Calculated properties

Sr2ZnP2 [Ibam], Li on Zn's site by HSE -> (0/−) level relative to the valence band maximum 0.02 eV, (0/−) level's depth below the conduction band minimum 1.38 eV
Ba2Ge [Pnma], Ba interstitial by r2SCAN with HSE06 band edges (remark: further charges may be stable) -> (2+/+) level relative to the valence band maximum 0.30 eV, (2+/+) level's depth below the conduction band minimum 0.02 eV, (+/0) level relative to the valence band maximum 0.31 eV, (+/0) level's depth below the conduction band minimum 0.00 eV